Computed values

Co$_4$O$_8$Sr in R$\bar{3}$m by r2SCAN+rVV10 -> D(E) averaged from about 0.4 eV below to about 0.4 eV above E$_F$ 0.496 states/eV per atom, spin polarization near the Fermi level -72.31 %, largest atomic spin magnetic moment 0.433 μB
AlPt$_6$Sc in P4/mmm, neutral Pt on the Al site (Pt$_\text{Al}$), 32-atom cell by HSE12 -> D(E) averaged from about 0.4 eV below to about 0.4 eV above E$_F$ 0.560 states/eV per atom
AgGaZn in I4mm by DFT (r2SCAN) -> D(E) averaged from about 0.4 eV below to about 0.4 eV above E$_F$ 0.231 states/eV per atom
NiTe in R3m, S at the Te position (S$_\text{Te}$), 1 in 15 by DFT (PBEsol) -> D(E) averaged from about 0.4 eV below to about 0.4 eV above E$_F$ 0.545 states/eV per atom